Simulation summary

Q: What does r2SCANh give for IrAsTe (space group No. 29) (-2.25% uniaxial strain along [010])?
A: The computed bandgap is 1.49 eV.

Task: estimate the r²SCAN result for ordered PbMgS0.5Se1.5 (space group No. 99) (+3% biaxial strain in the (110) plane).
Answer: hole effective mass mh* harmonically averaged over directions 0.280 mₑ, strain-induced change in total energy 13.91 meV/atom and average in-plane normal stress (+ tensile, − compressive) 2.644 GPa

Task: estimate the r²SCAN result for Sb3AsSeS2 (space group No. 8).
Answer: computed bandgap 0.00 eV

Q: What does PET-MAD-S 1.6+D3(BJ) (machine-learned potential) give for MgHgBeS3 (space group P3m1) (remark: without LO-TO splitting)?
A: The highest-frequency Γ mode without LO–TO splitting is 638 cm^-1.

Q: What does LDA give for Fe4NbHf2Ge4 (space group No. 71) (spins ferromagnetic) (remark: doubtful: it includes the strain energy of another functional's geometry)?
A: The ΔHf is -0.44 eV atom⁻¹.

Task: estimate the HSE06+D3(BJ) result for C3H12AlN (space group No. 160) (on the lattice of C3H12GaN).
Answer: computed bandgap 6.61 eV

Task: estimate the rSCAN result for MgBa2N2 (space group No. 139) (remark: doubtful: the gap is so narrow that the bands may be crossed or inverted).
Answer: computed minimum direct band gap 0.094 eV

Task: estimate the RPA@r2SCAN result for SiZr2N (space group No. 71).
Answer: ΔHf -0.55 eV atom⁻¹

Task: estimate the GGA-PBEsol result for CoRuTi2Sb2 (space group No. 160).
Answer: average volume per atom 17.6 Å³ per atom

Q: What does r²SCAN give for SnTi2PbO6 (space group No. 225) (remark: doubtful)?
A: The me* is 0.71 mₑ.

Q: What does LDA give for ZnCe3N (space group No. 123) (on the lattice of La3ZnN)?
A: The net magnetization is 0.00 μB/atom.

Q: What does GGA-PBEsol give for Ni5Pt3 (space group No. 119) (remark: without LO-TO splitting)?
A: The highest-frequency Γ mode without LO–TO splitting is 258 cm^-1.

Task: estimate the GFN1-xTB (tight binding) result for Pb5MgSeTe5 (space group P3m1).
Answer: bulk modulus B 76 GPa

Q: What does r²SCAN give for HfMgF6 (space group No. 163)?
A: The me* is 4.60 mₑ.

Task: estimate the PET-OMAD-S (machine-learned potential) result for SbAs (space group Pmma) (Pmma order with 33% unlike pairs) (remark: doubtful: it includes the strain energy of another functional's geometry).
Answer: relative energy E_rel (reference: Imm2 ordering) 69.61 meV/atom

Task: estimate the LDA result for MnRbC3N3 (space group No. 225) (on the lattice of CsMnC3N3).
Answer: D(E) averaged from about 0.4 eV below to about 0.4 eV above EF 0.245 states/eV per atom, near-EF spin polarization -81.95 % and highest spin magnetic moment among all atomic sites 1.353 Bohr magnetons

Task: estimate the PET-OMat-S (machine-learned potential) result for Sn2AlNi9 (space group No. 139) (I4/mmm order with 56% unlike pairs).
Answer: average volume per atom 12.4 Å³ per atom

Q: What does BEEF-vdW give for Ga3In3NSb5 (space group No. 25)?
A: The 589 nm reflectivity is 71.00 %, the real refractive index (589 nm) is 2.408, the 589 nm extinction coefficient is 4.647 and the 193 nm extinction coefficient is 2.136.

Q: What does vdW-DF2 give for SrGeS3 (space group No. 221)?
A: The softest optical mode frequency at q = 0 (negative if unstable) is -122.7 cm^-1.

Q: What does r²SCAN give for ordered K0.5Li0.5NbS3 (space group No. 146)?
A: The computed minimum direct band gap is 1.606 eV.

Task: estimate the GGA-PBEsol result for Rh6Mo7 (space group No. 166).
Answer: average volume per atom 14.8 Å³ per atom

Task: estimate the LDA result for Ag3C (space group No. 182).
Answer: ΔHf 0.99 eV atom⁻¹

Q: What does HSE give for YbNbO4 (space group I41/amd)?
A: The density ρ is 6.575 g cm⁻³, the average distance from each atom to its closest neighbor is 1.895 Å, the lattice parameter a is 7.114 Å, the c lattice constant is 6.587 Å and the ⟨dNN⟩ (Nb site, 4-fold coordination) is 1.830 Å.

Task: estimate the LDA result for SnK2Br6 (space group No. 87) (remark: doubtful).
Answer: hole effective mass mh* harmonically averaged over directions 1.313 mₑ